Calculated properties

[PET-OMAD-S (machine-learned potential)] Ba₂TlVO₆ (R3̄, No. 148) (remark: doubtful: the cell is unstable against strain in DFT): elastic stiffness coefficient c44 = 49.33 GPa, Poisson's ratio ν_H in the Hill approximation = 0.416, polycrystalline longitudinal elastic wave velocity v_l = 4.711 km s⁻¹, v_t (polycrystal) = 1.784 km s⁻¹, Debye temperature (elastic) = 251.1 K
[GGA-PBEsol] CsBaH₃ (Pm3̄m, No. 221): elastic stiffness coefficient c44 = 6.54 GPa, Poisson's ratio ν_H in the Hill approximation = 0.258, polycrystalline longitudinal elastic wave velocity v_l = 2.994 km s⁻¹, v_t (polycrystal) = 1.711 km s⁻¹, Debye temperature (elastic) = 188.9 K